First-principles data

hybrid DFT (HSE06) run on rock salt MgO, point defect Au_Mg, charge +2, spin 1/2, about D4h symmetry, nucleus: Mg with 6 O at 2.04 to 2.11 Å, 4.29 Å from the atom with the most spin, mean of 2 alike (remark: the isotropic part lacks core polarization) finished: ²⁵Mg Fermi contact term a_iso = -2.67 MHz, ²⁵Mg axial hyperfine parameter b (A∥ = a + 2b) = -0.68 MHz
PBEsol on HSE06 geometries run on cubic diamond (C), Mg_C-O_C pair, charge +2, spin 1, about C3v symmetry, nucleus: Mg with 1 O at 1.77 Å and 11 C at 1.87 to 2.57 Å, part of the defect, 1.87 Å from the atom with the most spin (remark: the isotropic part lacks core polarization) finished: ²⁵Mg Fermi contact term a_iso = 5.87 MHz, ²⁵Mg axial hyperfine parameter b (A∥ = a + 2b) = 3.04 MHz